harmonic transition-state theory on RPBE//rev-vdW-DF2 gives the reaction CH3OH* → CH3* + OH* on Ru(10-15) precovered with 1.2 chd per nm² (1.69 nm² cell, chd: 1,3-cyclohexadiene) a log10 of the forward rate constant in s⁻¹ (200 °C) of -1.4, a log10 of the forward rate constant in s⁻¹ (300 °C) of 1.3, a log10 of the forward rate constant in s⁻¹ (400 °C) of 3.1, a log10 of the backward rate constant in s⁻¹ (300 °C, per site at unit coverages) of -9.4 and a log10 of the reaction probability per collision from the gas (300 °C, if the layer doesn't block it) of -14.2.
harmonic transition-state theory on r²SCAN+rVV10//rev-vdW-DF2 predicts that the elementary step SiH3N(CH3)2(ads) → SiH2N(CH3)2(ads) + H(ads) on CH2CHCH2-precovered (2.9 nm⁻²) δ-Ni2Si(100) with Ni termination, indexed in the b < a < c setting (1.05 nm² cell) (remark: the same calculation in rev-vdW-DF2 missed its lab check on clean surfaces' barriers; the layer rearranges into a higher form than its reference, and a lower one may exist; it may split as it lands; may be too fast, as any rise to the separated fragments isn't counted) has a log10 of the forward rate constant in s⁻¹ (200 °C) of 13.0, a log10 of the forward rate constant in s⁻¹ (300 °C) of 13.1 and a log10 of the forward rate constant in s⁻¹ (400 °C) of 13.1.
harmonic transition-state theory on optB88-vdW//rev-vdW-DF2 predicts that the dissociation of adsorbed MoOCl4 into adsorbed MoCl4 and O on Mo/Si-terminated tetragonal MoSi2(110) (remark: the same calculation in rev-vdW-DF2 missed its lab check on barriers; it probably has a faster way to split) has a log10 of the forward rate constant in s⁻¹ (200 °C) of 5.4, a log10 of the forward rate constant in s⁻¹ (300 °C) of 6.7, a log10 of the forward rate constant in s⁻¹ (400 °C) of 7.6, a log10 of the backward rate constant in s⁻¹ (300 °C, per site at unit coverages) of -0.3 and a log10 of the reaction probability per collision from the gas (300 °C) of 0.0.
harmonic transition-state theory on optB88-vdW//rev-vdW-DF2 predicts that the reaction CH3OH* → CH3* + OH* on Ir(111) precovered with 1.9 hfac per nm² (1.61 nm² cell, hfac: hexafluoroacetylacetonate) (remark: the same calculation in rev-vdW-DF2 missed its lab check on clean surfaces' barriers) has a log10 of the forward rate constant in s⁻¹ (200 °C) of -8.8, a log10 of the forward rate constant in s⁻¹ (300 °C) of -5.0, a log10 of the forward rate constant in s⁻¹ (400 °C) of -2.3 and a log10 of the reaction probability per collision from the gas (300 °C, if the layer doesn't block it) of -13.8.
harmonic transition-state theory on RPBE//rev-vdW-DF2 gives the bond-breaking step CH3CH2I* → C2H5* + iodine adatom on molybdenum (110) with a preadsorbed CH2CHCH2 density of 2.7 nm⁻² (1.12 nm² cell) a log10 of the forward rate constant in s⁻¹ (200 °C) of 9.2, a log10 of the forward rate constant in s⁻¹ (300 °C) of 9.8, a log10 of the forward rate constant in s⁻¹ (400 °C) of 10.3 and a log10 of the backward rate constant in s⁻¹ (300 °C, per site at unit coverages) of -2.6.
harmonic transition-state theory on r²SCAN+rVV10//rev-vdW-DF2 predicts that the reaction Ni(CH2CHCH2)(Cp)* + H* → Ni(Cp)* + CH3CHCH2* on Al-terminated Ni2Al3(10-11) (remark: the same calculation in rev-vdW-DF2 missed its lab check on barriers; only an estimate, as no saddle converged) has a log10 of the forward rate constant in s⁻¹ (200 °C, per site at unit coverages) of 0.3, a log10 of the forward rate constant in s⁻¹ (300 °C, per site at unit coverages) of 2.5, a log10 of the forward rate constant in s⁻¹ (400 °C, per site at unit coverages) of 4.0 and a log10 of the backward rate constant in s⁻¹ (300 °C, per site at unit coverages) of -27.1.
harmonic transition-state theory on optB88-vdW//rev-vdW-DF2 gives the SiH2N(CH3)2–H bond-breaking step SiH3N(CH3)2* → SiH2N(CH3)2* + H* on Si-terminated NiSi2(111) with 7.8 CO nm⁻² preadsorbed (1.15 nm² cell) (remark: the same calculation in rev-vdW-DF2 missed its lab check on clean surfaces' barriers; the surface itself rearranges; an adsorbed state may be short-lived; the layer has a lower arrangement that the search missed; the layer is metastable; may be too fast, as any rise to the separated fragments isn't counted) a log10 of the forward rate constant in s⁻¹ (200 °C) of 4.2, a log10 of the forward rate constant in s⁻¹ (300 °C) of 5.7 and a log10 of the forward rate constant in s⁻¹ (400 °C) of 6.7.
harmonic transition-state theory on r²SCAN+rVV10//rev-vdW-DF2 gives the reaction Al(Me-amd)* → Al* + Me-amd* on Al/Cu-terminated η2-CuAl(001) (axes b < c < a) (Me-amd: N,N'-dimethylacetamidinate) (remark: the same calculation in rev-vdW-DF2 missed its lab check on barriers; the barrier may be far too high, as the path may not begin at the reactant's lowest pose; DFT didn't follow the whole path) a log10 of the forward rate constant in s⁻¹ (200 °C) of 7.4, a log10 of the forward rate constant in s⁻¹ (300 °C) of 8.6, a log10 of the forward rate constant in s⁻¹ (400 °C) of 9.4 and a log10 of the backward rate constant in s⁻¹ (300 °C, per site at unit coverages) of 4.2.
harmonic transition-state theory on r²SCAN+rVV10//rev-vdW-DF2 predicts that the reaction IrCl(CO)3* → Ir(CO)3* + Cl* on Al/Ir-terminated IrAl(110) precovered with 3.9 C2H5 per nm² (1.02 nm² cell) (remark: the same calculation in rev-vdW-DF2 missed its lab check on clean surfaces' barriers; the saddle has no imaginary mode on a rigid slab; may be too fast, as any rise to the separated fragments isn't counted) has a log10 of the forward rate constant in s⁻¹ (200 °C) of 8.7, a log10 of the forward rate constant in s⁻¹ (300 °C) of 9.4 and a log10 of the forward rate constant in s⁻¹ (400 °C) of 9.8.
harmonic transition-state theory on r²SCAN+rVV10//rev-vdW-DF2 gives the reaction Si2H6* → 2 SiH3* on Si-terminated tetragonal WSi2(112) precovered with 4.8 CH3 per nm² (1.24 nm² cell) (remark: the same calculation in rev-vdW-DF2 missed its lab check on clean surfaces' barriers; the barrier may be too high, as the path starts above the reactants' lowest state; the layer rearranges into a higher form than its reference, and a lower one may exist) a log10 of the forward rate constant in s⁻¹ (200 °C) of -8.3, a log10 of the forward rate constant in s⁻¹ (300 °C) of -4.9, a log10 of the forward rate constant in s⁻¹ (400 °C) of -2.5, a log10 of the backward rate constant in s⁻¹ (300 °C, per site at unit coverages) of -3.7 and a log10 of the reaction probability per collision from the gas (300 °C, if the layer doesn't block it) of -18.2.
harmonic transition-state theory on optB88-vdW//rev-vdW-DF2 predicts that Al(CH3)2Cl(ads) → Al(CH3)Cl(ads) + CH3(ads) on Al-terminated CuAl2(001) (θ phase) precovered with 2.2×10¹⁴ dmap per cm² (1.83 nm² cell, dmap: 1-dimethylamino-2-propoxide) (remark: the same calculation in rev-vdW-DF2 missed its lab check on clean surfaces' barriers; the surface itself rearranges; the layer rearranges into a higher form than its reference, and a lower one may exist; getting through the layer probably has a higher barrier; may be too fast, as any rise to the separated fragments isn't counted) has a log10 of the forward rate constant in s⁻¹ (200 °C) of 5.6, a log10 of the forward rate constant in s⁻¹ (300 °C) of 6.9, a log10 of the forward rate constant in s⁻¹ (400 °C) of 7.7 and a log10 of the reaction probability per collision from the gas (300 °C, if the layer doesn't block it) of 0.0.
harmonic transition-state theory on optB88-vdW//rev-vdW-DF2 predicts that the formation of Mo(NH)I* and HI* from Mo(HI)(NH)I* on the Mo/N-terminated (001) facet of β-phase Mo2N (remark: the same calculation in rev-vdW-DF2 missed its lab check on barriers; the program warned about an electronic state) has a log10 of the forward rate constant in s⁻¹ (200 °C) of 12.6, a log10 of the forward rate constant in s⁻¹ (300 °C) of 12.6, a log10 of the forward rate constant in s⁻¹ (400 °C) of 12.7 and a log10 of the backward rate constant in s⁻¹ (300 °C, per site at unit coverages) of 9.6.
harmonic transition-state theory on optB88-vdW//rev-vdW-DF2 predicts that CH2C(CH2)NH* → CH2C(CH2)N* + H* on the Ni/Si-terminated NiSi(010) surface (lattice parameters b < a < c) (remark: the same calculation in rev-vdW-DF2 missed its lab check on barriers) has a log10 of the forward rate constant in s⁻¹ (200 °C) of 2.4, a log10 of the forward rate constant in s⁻¹ (300 °C) of 4.3, a log10 of the forward rate constant in s⁻¹ (400 °C) of 5.6 and a log10 of the backward rate constant in s⁻¹ (300 °C, per site at unit coverages) of 3.5.
harmonic transition-state theory on rev-vdW-DF2 predicts that AlHCl2(ads) → AlCl2(ads) + H(ads) on RuAl(110) with mixed Al/Ru termination (remark: this method missed its lab check on barriers) has a log10 of the forward rate constant in s⁻¹ (200 °C) of 12.6, a log10 of the forward rate constant in s⁻¹ (300 °C) of 12.7, a log10 of the forward rate constant in s⁻¹ (400 °C) of 12.9 and a log10 of the reaction probability per collision from the gas (300 °C) of 0.0.
harmonic transition-state theory on rev-vdW-DF2 predicts that Si2H6(ads) → SiH3SiH2(ads) + H(ads) on Si-terminated CoSi2(111), iPr-dad-precovered at 0.7 nm⁻² (1.49 nm² cell, iPr-dad: 1,4-diisopropyl-1,4-diazabutadiene) (remark: this method missed its lab check on clean surfaces' barriers) has a log10 of the forward rate constant in s⁻¹ (200 °C) of 7.4, a log10 of the forward rate constant in s⁻¹ (300 °C) of 8.2, a log10 of the forward rate constant in s⁻¹ (400 °C) of 8.8, a log10 of the backward rate constant in s⁻¹ (300 °C, per site at unit coverages) of -0.2 and a log10 of the reaction probability per collision from the gas (300 °C, if the layer doesn't block it) of -3.1.
harmonic transition-state theory on rev-vdW-DF2 predicts that the reaction Co(acac)3* → Co(CH3C(O)CHC(CH2)O)(acac)2* + H* on Co/Si-terminated CoSi(100) precovered with 1.3 acac per nm² (1.56 nm² cell, acac: acetylacetonate) (remark: this method missed its lab check on clean surfaces' barriers; may be too fast, as any rise to the separated fragments isn't counted) has a log10 of the forward rate constant in s⁻¹ (200 °C) of 2.1, a log10 of the forward rate constant in s⁻¹ (300 °C) of 3.3 and a log10 of the forward rate constant in s⁻¹ (400 °C) of 4.2.
harmonic transition-state theory on RPBE//rev-vdW-DF2 gives the reaction Ti(CH3)Cl3* + AlH3* → Ti(CH3)Cl2* + AlH3Cl* on Al-terminated Al3Ti(110) a log10 of the forward rate constant in s⁻¹ (200 °C, per site at unit coverages) of 4.3, a log10 of the forward rate constant in s⁻¹ (300 °C, per site at unit coverages) of 5.8, a log10 of the forward rate constant in s⁻¹ (400 °C, per site at unit coverages) of 6.9 and a log10 of the backward rate constant in s⁻¹ (300 °C, per site at unit coverages) of 6.1.
harmonic transition-state theory on r²SCAN+rVV10//rev-vdW-DF2 gives the H-transfer step from adsorbed CH2CHCH(CH2)O to the Rh(100) surface, CH2CHCH(CH2)O* → CH2CCH(CH2)O* + H* (remark: the same calculation in rev-vdW-DF2 missed its lab check on barriers) a log10 of the forward rate constant in s⁻¹ (200 °C) of 7.2, a log10 of the forward rate constant in s⁻¹ (300 °C) of 8.2, a log10 of the forward rate constant in s⁻¹ (400 °C) of 9.0 and a log10 of the backward rate constant in s⁻¹ (300 °C, per site at unit coverages) of 7.2.
harmonic transition-state theory on rev-vdW-DF2 gives the reaction Ti(C6H6)2* → Ti(C6H6)* + C6H6* on Si/Ti-terminated Ti5Si3(0001) (remark: this method missed its lab check on barriers) a log10 of the forward rate constant in s⁻¹ (200 °C) of 6.0, a log10 of the forward rate constant in s⁻¹ (300 °C) of 7.3, a log10 of the forward rate constant in s⁻¹ (400 °C) of 8.2 and a log10 of the reaction probability per collision from the gas (300 °C) of 0.0.
harmonic transition-state theory on optB88-vdW//rev-vdW-DF2 predicts that the H-transfer step from adsorbed CH2NCH2 to the Pt(111) surface, CH2NCH2* → CH2NCH* + H* (remark: the same calculation in rev-vdW-DF2 missed its lab check on barriers) has a log10 of the forward rate constant in s⁻¹ (200 °C) of 5.3, a log10 of the forward rate constant in s⁻¹ (300 °C) of 6.8, a log10 of the forward rate constant in s⁻¹ (400 °C) of 7.8 and a log10 of the backward rate constant in s⁻¹ (300 °C, per site at unit coverages) of 5.4.
harmonic transition-state theory on optB88-vdW//rev-vdW-DF2 gives the reaction Hf(N(CH3)2)(NH3)(Cp)* → Hf(N(CH3)2)(NH2)(Cp)* + H* on Hf/N-terminated HfN(100) (remark: the same calculation in rev-vdW-DF2 missed its lab check on barriers; the barrier may be too low, as DFT didn't follow the whole path) a log10 of the forward rate constant in s⁻¹ (200 °C) of 9.1, a log10 of the forward rate constant in s⁻¹ (300 °C) of 9.8, a log10 of the forward rate constant in s⁻¹ (400 °C) of 10.3 and a log10 of the backward rate constant in s⁻¹ (300 °C, per site at unit coverages) of -8.7.
harmonic transition-state theory on RPBE//rev-vdW-DF2 gives *MoF5 + *SiCl3 → *MoF4 + *SiCl3F on Si-terminated Mo5Si3(110) (remark: a much lower path may exist; further bonds break past the saddle) a log10 of the forward rate constant in s⁻¹ (200 °C, per site at unit coverages) of -5.6, a log10 of the forward rate constant in s⁻¹ (300 °C, per site at unit coverages) of -2.4, a log10 of the forward rate constant in s⁻¹ (400 °C, per site at unit coverages) of -0.1 and a log10 of the backward rate constant in s⁻¹ (300 °C, per site at unit coverages) of -5.1.
harmonic transition-state theory on RPBE//rev-vdW-DF2 gives the reaction Ni(CH2CHCH2)(Cp)* + H* → Ni(Cp)* + CH3CHCH2* on Ni(111) (remark: the program warned about an electronic state; the path may rise further; only an estimate, as no saddle converged) a log10 of the forward rate constant in s⁻¹ (200 °C, per site at unit coverages) of 1.9, a log10 of the forward rate constant in s⁻¹ (300 °C, per site at unit coverages) of 3.8, a log10 of the forward rate constant in s⁻¹ (400 °C, per site at unit coverages) of 5.1 and a log10 of the backward rate constant in s⁻¹ (300 °C, per site at unit coverages) of -7.8.
harmonic transition-state theory on optB88-vdW//rev-vdW-DF2 gives Cl transfer to the surface (SiCl2* → SiCl* + Cl*) on the Si-terminated Mo3Si(110) slab with a preadsorbed C layer of 8.9 atoms nm⁻² (1.35 nm² cell) (remark: the same calculation in rev-vdW-DF2 missed its lab check on clean surfaces' barriers; the surface itself rearranges; an adsorbed state may be short-lived; the saddle has no imaginary mode on a rigid slab; may include a further rebuilding of the surface) a log10 of the forward rate constant in s⁻¹ (200 °C) of 8.9, a log10 of the forward rate constant in s⁻¹ (300 °C) of 9.6 and a log10 of the forward rate constant in s⁻¹ (400 °C) of 10.1.